barium tungstate (I4_1/amd) by HSE06 -> calculated minimum vertical band gap 6.065 eV
Al1 Ga2 P3 (I-4m2) by DD-r2SCANH -> calculated minimum vertical band gap 2.590 eV
zinc blende Si0.5Ge0.5 (F-43m), (111) plane strained biaxially by +2.4% by mBJ -> calculated minimum vertical band gap 1.753 eV
brookite TiO2 (Pbca), +2.25% shear strain between [100] and [001] by HSE06 -> calculated minimum vertical band gap 3.910 eV, total energy per atom referenced to zero strain 1.845 meV/atom, tangential stress 2.524 GPa; vs observed: unstrained TiO2 (brookite, Pbca): band gap 3.2 eV (direct)
NaCl-type barium telluride, (001) plane strained biaxially by +0.75% by LDA -> calculated minimum vertical band gap 2.136 eV
strontium hexafluorotitanate (R-3m), (0001) plane strained biaxially by -2.25% by WC -> calculated minimum vertical band gap 4.463 eV
ordered Rb2S0.5Se0.5 (P4/mmm), fixed K4SSe cell by GW (G₀W₀@PBEsol) -> calculated minimum vertical band gap 3.556 eV
SnH4 (C2/c), at 2 GPa by rVV10 -> calculated minimum vertical band gap 4.430 eV
BeBiO3 (R3) by DD-r2SCANH -> calculated minimum vertical band gap 2.726 eV
Al1 As1 Se1 Zn1 (R3m), (0001) plane strained biaxially by -0.5% by GW (G₀W₀@r2SCAN) -> calculated minimum vertical band gap 2.706 eV
YAgPb2S4 (P2/m) by GGA-PBEsol -> calculated minimum vertical band gap 1.174 eV
Br4 Cu2 Zn1 (P-42m), under an applied pressure of 1.5 GPa by rSCAN -> calculated minimum vertical band gap 1.527 eV
InAl3BAs5 (R3m) by HSE06 -> calculated minimum vertical band gap 0.262 eV
Ba1 Se4 W1 (I4_1/amd) by GGA-PBEsol -> calculated minimum vertical band gap 0.968 eV
Ba2 F6 Zn1 (P-3m1), uniaxial [0001] strain of +1.5% by GGA-PBEsol -> calculated minimum vertical band gap 5.802 eV
AgCNS (Pnnm), -1.5% biaxial strain in the (001) plane by LDA -> calculated minimum vertical band gap 1.992 eV
CaGa2Sb2O7 (R32) by GW (G₀W₀@r2SCAN) -> calculated minimum vertical band gap 5.257 eV
K2 S4 Sn1 Sr1 (I-42m), (001) plane strained biaxially by -4.5% by HSE06 -> calculated minimum vertical band gap 3.479 eV
CsSbCl6 (R-3), +2.4% biaxial strain in the (0001) plane by LDA -> calculated minimum vertical band gap 1.546 eV
ordered Ge0.25Si0.75 (Cmcm) by r2SCAN0 -> calculated minimum vertical band gap 1.954 eV
Hf1 Lu2 Mg1 O6 (R-3), fixed MgLa2HfO6 cell by HISS -> calculated minimum vertical band gap 6.175 eV
Ag1 As1 S4 Zn1 (I-4) by GGA-PBEsol -> calculated minimum vertical band gap 1.497 eV
Hf1 Mg1 O6 Sc2 (R-3) by HSE06 -> calculated minimum vertical band gap 6.543 eV
Cs5 F2 H3 (C2/m) by PBE0-1/3 -> calculated minimum vertical band gap 5.174 eV